First-principles data

compound & space group & system & functional & remark & result \\
\hline
SiH3SiH2 adsorbed on Si-terminated tetragonal WSi2(112) precovered with 8.0 Cl per nm² & - & 1.24 nm² cell & rev-vdW-DF2 & the surface itself rearranges; the layer rearranges into a higher form than its reference, and a lower one may exist; the layer has a lower arrangement that the search missed; may include a further rebuilding of the surface & shortest bond from adsorbate Si to surface Si 2.37 angstrom; longest Si-H bond length in the adsorbate 1.50 angstrom; d_Si–Si of the adsorbed species 2.36 angstrom \\
amorphous In-Ga mixed oxide with a molar In-to-Ga ratio of 2:1 & - & Ga atom (bonded to 5 O at 1.89 to 2.10 Å), sample 3, generated by quenching, no defect introduced & HSE06 on r²SCAN geometries & such values missed their lab check; a learned potential made the glass & ⁷¹Ga quadrupolar coupling constant C_Q 25.2 MHz \\
hydroxylated monoclinic ZrO2(-111), with 4.5 bridging OH per nm² & - & F atom (bonded to C; accepting an H bond from O; one of 3 alike) of intact adsorbed hexafluorobutadiene, coverage 0.75 per nm² & PBEsol ΔSCF on r²SCAN+rVV10 geometries & not checked against measurements; less sure, as electrons probably drifted into a level that the hole pulls down & ΔBE F 1s vs. gaseous C$_{4}$F$_{6}$ reference averaged over 3 F atoms bonded to C -2.64 eV \\
FeF$_{3}$(01-12) surface at its five-coordinated site & - & reaction Fe(hfac)2* + F* + Hhfac(g) → Fe(hfac)3* + HF(g) at a top Fe atom (originally bonded to 5 F), 1.33 nm² supercell & r²SCAN+rVV10 & not checked against measurements; a state may be metastable; crowded by its periodic images & reaction energy for uptake of the ligand 0.09 eV \\
clean Ir(111) surface & - & C atom (bonded to H and 2 C, and to Ir of the surface; one of 3 alike) of intact adsorbed HfCp(NMe2)3, adsorbate coverage of 0.98 per nm² & PBEsol ΔSCF on r²SCAN+rVV10 geometries & its lab check passed, but had no case like this; partly dissociated, with a bond stretched by over 18% & C 1s core-level binding energy relative to E$_{F}$ (calibrated against one experimental peak) 283.81 eV \\
gaseous NiCp & - & name: (cyclopentadienyl)nickel & G0W0@ωB97X-D3(BJ)//ωB97X-D3(BJ) & not checked against measurements & ionization energy of occupied level 7, counted from the highest, degenerate levels grouped 8.5 eV; ionization energy of occupied level 8, counted from the highest, degenerate levels grouped 8.8 eV; ionization energy of occupied level 9, counted from the highest, degenerate levels grouped 9.0 eV; ionization energy of occupied level 10, counted from the highest, degenerate levels grouped 9.3 eV; ionization energy of occupied level 11, counted from the highest, degenerate levels grouped 9.5 eV; ionization energy of occupied level 12, counted from the highest, degenerate levels grouped 9.7 eV \\
TaSi$_{2}$ & P6$_{2}$22 & S in an interstitial position, S_Si plus the kicked-out Si atom, p_S$_{2}$ = 1 bar, competing compounds not considered & r²SCAN & not checked against measurements & log₁₀ solubility of S (S/host atomic ratio) at 100 °C -67.7; log₁₀ solubility of S (S/host atomic ratio) at 400 °C -39.7; log₁₀ solubility of S (S/host atomic ratio) at 800 °C -26.6 \\
the reactant complex of the gas-phase reaction MoOCl4 + SiH3OSiOSiH3 → MoO(SiCl(OSiH3)2)Cl3 & - & singlet; second reactant: a molecular model of a twofold Si, which is a silylene; surface modeled: silica & r²SCAN-D4//ωB97X-D3(BJ) & not checked against measurements & H$_{rel}$ (298 K, separated reactants as zero) -52.0 kJ/mol \\
(101) surface of α-cristobalite SiO$_{2}$ with a single-silanol density of 4.9 nm⁻² & - & Sb atom (in C8H24GeO2SbSi2; bonded to Ge and 2 Si) of the adsorbed product of the step O-Ge(OMe)3* + Sb(SiMe3)3 → O-Ge(OMe)2(Sb(SiMe3)2)* + SiMe3(OMe) (earlier: Ge(OMe)4 binds at O-H and loses OMe as MeOH), adsorbate coverage of 0.61 per nm² & r²SCAN on r²SCAN+rVV10 geometries & the product may have lower forms; less sure, as electrons probably drifted into a level that the hole pulls down & Bader charge of Sb with the core hole (hole charge included) -0.45 e; number of electrons gained by the adsorbate on core-hole formation from Bader analysis, which overestimates the charge transfer 0.11 \\
uncoated rutile-phase SnO$_{2}$(110) & - & ordered monolayer of the sulfonic acid C6H6O3S (R-SO3H → RSO3* + H*, R = phenyl, H* on a surface anion), molecular coverage 3.11 nm⁻², 2 per periodic cell & r²SCAN+rVV10 on rev-vdW-DF2 geometries & not checked against measurements; sensitive to the slab's thickness & grafting energy per molecule from the vapour onto the ungrafted surface (favourable when negative) -3.29 eV \\
amorphous In-Zn mixed oxide with a molar In-to-Zn ratio of 2:1 & - & O atom (bonded to 4 In; 2.76 Å from the defect) (the higher in coupling of 2 such) at an O vacancy (charge +2; the missing O was bonded to 4 In; nearest metals In at 2.3 Å, In at 2.4 Å, In at 2.5 Å, In at 2.8 Å and Zn at 3.4 Å) & HSE06 on r²SCAN geometries & such values missed their lab check; a learned potential made the glass & ¹⁷O C_Q -1.68 MHz \\
amorphous Ga-Zn mixed oxide with a molar Ga-to-Zn ratio of 1:1 & - & O atom (bonded to 3 Ga and 1 Zn; 3.79 Å from the defect) at interstitial H (charge +1; as a hydroxyl; nearest metals Ga at 2.3 Å, Zn at 2.4 Å, Zn at 2.5 Å, Ga at 2.7 Å and Ga at 2.8 Å) & LAK on r²SCAN geometries & such values missed their lab check; a learned potential made the glass & ¹⁷O C_Q 2.67 MHz \\
Al,Ta-codoped polar orthorhombic ZrO$_{2}$ (Pca2₁) with 6.25% Al and 6.25% Ta on the cation sites & - & (001) film, -2% biaxial strain, Zr$_{28}$Al$_{2}$Ta$_{2}$O$_{64}$ SQS cell, homogeneous polarization switching with polar and spacer layers interchanged & r²SCAN+rVV10 & not checked against measurements & barrier height for polarization switching 46.9 meV per formula unit; energy difference between the reversed and initial states at fixed dopant positions 9.7 meV per formula unit; P$_{s}$ along c (ΔP/2) 56.2 μC cm⁻² \\
amorphous In-Zn mixed oxide with a molar In-to-Zn ratio of 5:1 & - & In atom (bonded to 6 O at 2.17 to 2.33 Å), sample 6, generated by quenching, no defect introduced & r²SCAN & such values missed their lab check, which had only other elements; a learned potential made the glass & ¹¹⁵In C_Q 182 MHz; η (EFG) 0.70 \\
an N dangling bond (backed by two Si and one Ga) with added F near the interface of Si3N4 on the polar faces of Al0.25Ga0.75N & - & 1.1 Å into the amorphous Si3N4 from interface 1, the metal face, (0001), of Al0.25Ga0.75N against Si3N4 & r²SCAN & one site in one model; one charge is only metastable; the glass itself may hold the carrier; a lower structure may be missing; the passivant also bonds to other atoms; the carrier is trapped on other atoms nearby; the same calculation in HSE06 missed its lab check & ε(+2/+1) − E$_{VBM}$, Al$_{0.25}$Ga$_{0.75}$N -0.32 eV \\
Ga vacancy near the interface of SiO$_{2}$ on the polar faces of Al$_{0.25}$Ga$_{0.75}$N & - & Al$_{0.25}$Ga$_{0.75}$N (000-1) N-face against SiO$_{2}$, interface 2, 1.2 Å into Al$_{0.25}$Ga$_{0.75}$N, site bonded to 4 N & HSE & one site in one model; the defect moves or rebonds away from this site; not converged with the cell's size; an unsure charge correction; this method missed its lab check & disproportionation energy U_eff for 2 D^q → D^(q+1) + D^(q−1), q = -2 0.39 eV \\
H loss from adsorbed SiH$_{3}$Cl to give SiH$_{2}$Cl* and H* on the Ni/Si termination of NiSi(111) after preadsorption of 8.6 CO/nm² & - & supercell area of 1.16 nm² & r²SCAN+rVV10//rev-vdW-DF2 & not checked against measurements; the surface itself rearranges; the layer rearranges into a higher form than its reference, and a lower one may exist & surface reaction energy ΔE, each adsorbate in its own cell -0.20 eV \\
VOCl$_{3}$ + SiH$_{2}$Cl$_{2}$ → V(SiH$_{2}$ClO)Cl$_{4}$ (addition, gas phase) & - & - & transition-state theory with Eckart tunneling on PBE0-D3(BJ)//ωB97X-D3(BJ) & not checked against measurements; may be far slower at low pressure & log10 of the high-pressure-limit rate constant (cm³ molecule⁻¹ s⁻¹) at 100 °C -30.5; log10 of the high-pressure-limit rate constant (cm³ molecule⁻¹ s⁻¹) at 200 °C -27.2; log10 of the high-pressure-limit rate constant (cm³ molecule⁻¹ s⁻¹) at 300 °C -25.1; log10 of the high-pressure-limit rate constant (cm³ molecule⁻¹ s⁻¹) at 400 °C -23.5 \\
ZrN & Fm-3m & stretched along [111], otherwise unconstrained & r²SCAN & past the first instability in r2SCAN & strain energy at 35% tensile strain 1254.1 meV atom⁻¹; strain energy at 37.5% tensile strain 1411.0 meV atom⁻¹; strain energy at 40% tensile strain 1571.4 meV atom⁻¹; strain energy at 42.5% tensile strain 1733.5 meV atom⁻¹; strain energy at 45% tensile strain 1895.7 meV atom⁻¹; strain energy at 47.5% tensile strain 2055.7 meV atom⁻¹ \\
reaction ZrCp2Cl2* → Zr(cyclo[CCHCHCHCH])CpCl2* + H* on Al-terminated D023-ZrAl3(110) & - & - & rev-vdW-DF2 & this method missed its lab check & E$_{TS}$ − E$_{IS}$, with the adsorbed reactant as initial state 0.83 eV; saddle-point energy with respect to the gaseous reactant -0.16 eV \\
Al$_{3}$Sc & Pm-3m & L12, pulled along [221], free to relax laterally and in shear & GGA-PBEsol & - & σ$_{true}$ (tension, ε = 15%) 11.5 GPa; σ$_{true}$ (tension, ε = 17.5%) 11.8 GPa; σ$_{true}$ (tension, ε = 18.1%) 11.7 GPa; σ$_{true}$ (tension, ε = 18.8%) 11.6 GPa; σ$_{true}$ (tension, ε = 19.4%) 11.6 GPa; σ$_{true}$ (tension, ε = 20%) 7.53 GPa \\
β-Si3N4(0001) with 6.0 NH2 and 6.0 NH per nm² & - & band of the antisymmetric Si-N stretch of NH2 bonded to two Si (one mode per cell) at the reacting site after the step N-H* + MoCl5 → N-MoCl4* + HCl, 1.5 nm² cell & r²SCAN+rVV10 & not checked against measurements; other bonds also changed, which the equation doesn't show; the product may have lower forms; less sure, as it couples to atoms that were held & IR intensity per cell with the field normal to the surface 0.8 km/mol \\
dangling bond of Si3≡Si• type near the Si(001)/Al$_{2}$O$_{3}$ interface & - & 0.5 Å into the Si from interface 2, the lower (001) face of Si against Al2O3, total charge 0, reaction: Si• + HCl → Si-Cl + H & LC-ωPBE & one path at one site in one model; an end point may not be fully relaxed; not checked against measurements & ΔE(∞), reactants and products each at infinite separation 0.36 eV \\
clean W(100) surface & - & one impact of a neutral 25 eV He atom, normal incidence, impact line 1.45 Å from one top W atom and 1.70 Å from another top W atom, slab at 0 K, at peak force on the projectile & r²SCAN+rVV10 on r²SCAN geometries & not checked against measurements; one trajectory, not a mean & potential energy relative to the slab at rest and the projectile at infinity 19.29 eV \\
cell of 16 MgO formula units in the NaCl structure with 4 Ba substituting for Mg & - & one stress-free quasi-random supercell, space group: P1, pseudocubic axes: a ≤ b ≤ c, single domain, temperature: 0 K, strain: fixed & GGA-PBEsol & not checked against measurements; the rock-salt cell is probably only metastable; the rock-salt cell is partly reconstructed; r2SCAN+rVV10 misses the rise in permittivity seen in real (Be,Mg)O films & relative permittivity ε$_{r}$ in the c direction from the D–E chord between ±1 MV/cm 18.2; ΔP$_{c}$ at 1 MV/cm (E ∥ c, stiffer sense) 1.38 μC cm⁻²; stored energy density at 1 MV/cm along c (stiffer field polarity) 0.68 J/cm³; field-induced polarization at 1 MV/cm along c (softer field polarity) 1.66 μC cm⁻²; dielectric energy storage density at 1 MV/cm along the more polarizable of the +c and −c directions 0.87 J/cm³ \\
monoclinic HfO2 & P21/c & La on Hf's site next to Nb on Hf's site, charge -1, spin 1/2, about C1 symmetry, nucleus: Hf with 7 O at 2.04 to 2.25 Å, 3.51 Å from the atom with the most spin & HSE & - & Voronoi spin population of the atom 0.001 electrons; d-orbital spin population in the atom's PAW sphere 0.001 electrons \\
AlN (space group P63mc) doped with 1.3×10²¹ cm⁻³ Pb (2.78% of the Al sublattice) & - & regularly spaced neutral dopants, constrained to the pristine r2SCAN cell, no SO coupling & HSE06 on r²SCAN geometries & not checked against measurements & ΔE on doping, lowest split VBM level (minority spin) -0.478 eV; spectral weight of the lowest-lying minority-spin level derived from the valence-band edge 15 %; shift of the second-lowest minority-spin VBM-derived level upon doping 0.045 eV; spectral weight of the next-to-lowest minority-spin level formed by the splitting of the top of the valence band 80 % \\
3C-SiC & - & Pt atom occupying a Si lattice site, minimum-energy configuration at every charge state & DD-r²SCAN & the spin is unsure; not checked against measurements & E(0/-1) - E$_{VBM}$ 1.87 eV; pressure coefficient of the (0/-1) transition level relative to the valence band maximum 6 meV/GPa; pressure dependence of the (0/-1) level depth below E$_{C}$, d(E$_{C}$ − E$_{T}$)/dP -8 meV/GPa \\
bare MgO(100) & - & C atom (in a molecule with no bond to the surface; bonded to 3 H and N; one of 6 alike) of intact adsorbed HfCp(NMe2)3, coverage 0.71 per nm² & HSE06 ΔSCF on r²SCAN+rVV10 geometries & its lab check passed, but had no case like this & E$_{B}$(C 1s) (adsorbate-free surface E$_{vac}$ = 0, calibrated to one experimental line) 290.48 eV \\
amorphous In-Ga mixed oxide with a molar In-to-Ga ratio of 1:5 & - & O atom (bonded to 3 Ga; 2.43 Å from the defect) (the higher in coupling of 2 such) at an O vacancy (charge +2; the missing O was bonded to 1 In and 2 Ga; nearest metals Ga at 2.2 Å, Ga at 2.4 Å, Ga at 2.8 Å, Ga at 2.8 Å and In at 2.9 Å) & r²SCAN & such values missed their lab check; a learned potential made the glass & ¹⁷O C_Q 6.01 MHz; η (EFG) 0.32 \\
zinc-blende Si$_{0.5}$Ge$_{0.5}$ & F-43m & P atom occupying a Ge lattice site, chemically ordered alloy, defect charge +1, point group T$_{d}$ & RPBE at r²SCAN's lattice & - & mean P–Si distance over 4 neighbors of the defect P atom in a 64-site cell with one k-point 2.356 angstrom \\
HfO$_{2}$/Si(001) & - & Hf atom (bonded to 6 O at 1.98 to 2.21 Å; 2.1 Å from the defect's centre; 6.8 Å into the amorphous HfO2 from the interface) at an O vacancy (charge +2; 6.6 Å into the amorphous HfO2 from the interface) in a stack & PBEsol ΔSCF on HSE06 geometries & atoms' shifts narrowly missed their lab check; one small model of the interface; a final state kept from drawing electrons into an empty level; the frozen core made Hf's shifts 21% too large in test molecules & Hf 4f core-electron binding energy shift (ΔCEBE), zeroed at the interior average of the amorphous HfO$_{2}$ film without the defect 0.49 eV; initial-state Hf 4f CLS vs. the mean line of the defect-free a-HfO$_{2}$ interior 0.48 eV; final-state relaxation component of the hafnium 4f photoemission shift from the average line inside the amorphous HfO$_{2}$ before the defect is introduced 0.01 eV \\